Simulation summary

Ra₂GeO₄ in I4/mmm, (001) surface, film 6.7 angstroms in thickness
functional: DFT-PBEsol
specific surface energy: 0.3 J m⁻²

Zr4AsN2S in P-6m2, (11-20) surface, 8.4 Å film
functional: DFT-PBEsol
specific surface energy: 1.9 J m⁻²

CrRh₄ in I4/m, (110) surface, film 12.6 angstroms in thickness
functional: DFT (r2SCAN)
remark: doubtful: it includes the strain energy of another functional's geometry
specific surface energy: 2.7 J m⁻²

Ca₃RhSn₃ in C2/m, (001) surface, film 14.2 angstroms in thickness
functional: PET-OMat-S (machine-learned potential)
specific surface energy: 0.6 J m⁻²

MgScCu₂ in P6₃/mmc, (101̄0) surface, film 3.8 angstroms in thickness
functional: MS-B86bl
remark: doubtful: it includes the strain energy of another functional's geometry
specific surface energy: 1.6 J m⁻²

AgCuSnTe₃ in P2₁/m, (010) surface, film 6.4 angstroms in thickness
functional: DFT (r2SCAN)
remark: doubtful: it includes the strain energy of another functional's geometry
specific surface energy: 0.3 J m⁻²

V₃Mo₂Rh in P4/mmm, (101) surface, film 5.7 angstroms in thickness
functional: BEEF-vdW
remark: doubtful: it includes the strain energy of another functional's geometry
specific surface energy: 2.9 J m⁻²

A15 Fe, (001) surface, film 11.6 angstroms in thickness
functional: hybrid DFT (HSE06)
remark: doubtful: it includes the strain energy of another functional's geometry
specific surface energy: 2.0 J m⁻²
expt.: Fe (α (bcc), Im-3m): mean surface energy = 2.2 J/m²

Sr₂Cu₂Zn in Immm, (100) surface, film 6.3 angstroms in thickness
functional: r2SCAN+SOC
remark: doubtful: it includes the strain energy of another functional's geometry
specific surface energy: 0.7 J m⁻²

RaSnF6 in R-3, (11-20) surface, 11.3 Å film
functional: DFT (r2SCAN)
remark: doubtful: it includes the strain energy of another functional's geometry
specific surface energy: 0.3 J m⁻²

Sr2Bi2O2Te3 in C2/m, (010) surface, 4.2 Å film
functional: r2SCAN+D4
specific surface energy: 0.5 J m⁻²

Mn₃Ni in P6₃/mmc, (101̄0) surface, film 8.5 angstroms in thickness
functional: DFT (LDA)
remark: doubtful: it includes the strain energy of another functional's geometry
specific surface energy: 3.6 J m⁻²

PdGaO2 in R-3m, (11-20) surface, 8.8 Å film
functional: DFT (LDA)
remark: doubtful: it includes the strain energy of another functional's geometry
specific surface energy: 1.5 J m⁻²

V₄AuSiC₂ in P6̄m2, (112̄0) surface, film 4.4 angstroms in thickness
functional: SevenNet-l3i5 (machine-learned potential)
specific surface energy: 2.5 J m⁻²

Hf₄RhPd in Cmmm, (100) surface, film 9.2 angstroms in thickness
functional: DFT (r2SCAN)
specific surface energy: 1.9 J m⁻²

NiPS in P2₁/c, (001) surface, film 10.9 angstroms in thickness
functional: HISS
remark: doubtful: it includes the strain energy of another functional's geometry
specific surface energy: 0.2 J m⁻²

Mg₄Ag₃Sn in R3̄m, (112̄0) surface, film 7.1 angstroms in thickness
functional: DFT (r2SCAN)
specific surface energy: 0.7 J m⁻²

Sc₃AgIn₂ in P4/mmm, (110) surface, film 9.5 angstroms in thickness
functional: DFT (r2SCAN)
specific surface energy: 1.1 J m⁻²

Sc3Ga in Pm-3m, (111) surface, 10.0 Å film
functional: hybrid DFT (HSE06)
remark: doubtful: it includes the strain energy of another functional's geometry
specific surface energy: 1.2 J m⁻²

GeSiC in Cm, (010) surface, film 9.9 angstroms in thickness
functional: SevenNet-l3i5 (machine-learned potential)
specific surface energy: 0.8 J m⁻²

KAuTe₂ in P4/mbm, (100) surface, film 12.1 angstroms in thickness
functional: SCAN+rVV10
remark: doubtful: it includes the strain energy of another functional's geometry
specific surface energy: 0.2 J m⁻²

ScHfIr₂ in I4/mmm, (100) surface, film 8.8 angstroms in thickness
functional: hybrid DFT (HSE06)
remark: doubtful: it includes the strain energy of another functional's geometry
specific surface energy: 2.0 J m⁻²

La₂Sb in I4/mmm, (100) surface, film 6.9 angstroms in thickness
functional: DFT-PBEsol
specific surface energy: 0.9 J m⁻²

ordered PbS₀.₂Te₀.₈ in C2/m, (010) surface, film 4.5 angstroms in thickness
functional: hybrid DFT (HSE06)
specific surface energy: 0.2 J m⁻²